DFT results

[LAK] Li2AuSb (lithium gold antimonide) [F-43m] (remark: doubtful: it includes the strain energy of another functional's geometry): ΔEf = -0.50 eV per atom
[TM] Hf-Nb-Cr compound HfNbCr4 [F-43m] (remark: doubtful: it includes the strain energy of another functional's geometry): ΔEf = -0.06 eV per atom